First-principles data

## ZrIrCu in #63, at 10 gigapascals
r2SCAN results
softest optical mode frequency at q = 0 (negative if unstable): 97.24 1/cm

## In3SbTe2 in Immm
rev-vdW-DF2 results
density of states within about 0.2 eV of the Fermi energy: 0.313 states/eV per atom